* Cu₂HgZn₂ (I4/mmm): r²SCAN+rVV10 ΔHf 0.03 eV per atom
* InSb₃O₆(111) (Ia3̄): r²SCAN+rVV10 (remark: perhaps lowered by a distortion) E_surf 0.13 J/m²
* KBiTe₂ (R3̄m): r²SCAN+rVV10 incompressibility 30 GPa
* RuBe₄Si (F4̄3m): r²SCAN net magnetization 0.00 μB/atom
* CdRe₂O₈ (P3̄m1): optB86b-vdW mass per unit volume 5.85 g cm⁻³, energy relative to competing phases -107 meV atom⁻¹ [experiment: CdRe2O8 (phase not stated): density = 5.99 g/cm³]
* Ca₃Ti₄N₇ (C2/m): r²SCAN ΔHf -1.65 eV per atom
* CaAs2O6 (P63/mcm): r²SCAN mass per unit volume 4.57 g cm⁻³, energy relative to competing phases 6 meV atom⁻¹, cohesive energy 4.69 eV per atom
* Mg₆(NO₃)(OH)₇F₄ (P2₁): HSE06 computed Eg (direct) 3.45 eV
* Th₃Ni₄In₁₃ (Pm3̄n): r²SCAN incompressibility 88 GPa
* Ba₂Y₃Te₄F₂ (P3̄m1): r²SCAN+rVV10 plasma energy (minimum over polarisation directions) 0.96 eV, ratio of the two largest principal plasma energies (smaller/larger) 1, integrated solar absorptance A_sol of an optically flat surface 55 %, visible light transmission (VLT) at 200 nm film thickness 12 %, plasmonic figure of merit −ε′/ε″ at 555 nm 0.00, reflectance at 555 nm 8 %
* GaO (Pbca), (001) surface: r²SCAN E_surf 1.08 J/m²
* Sr₂N (R3̄m): r²SCAN mass per unit volume 3.52 g cm⁻³, energy relative to competing phases -95 meV atom⁻¹, cohesive energy 3.48 eV per atom, total DOS at the Fermi energy 0.29 per eV per atom [experiment: density = 3.547 g/cm³ (X-ray)]
* Nb6GaGe (Pm-3): r²SCAN incompressibility 179 GPa
* Nb₉Ge₂Sb(101̄4) (P3̄c1): r²SCAN E_surf 2.01 J/m²
* Tb₂Al (P6₃/mmc): PBEsol incompressibility 58 GPa
* Bi₂Sn₂O₇ (P2₁2₁2₁): r²SCANh ΔHf -1.60 eV per atom